Calculated properties

Al₅NbNiTi in #3
functional: PET-OMat-S (machine-learned potential)
bulk modulus: 120 GPa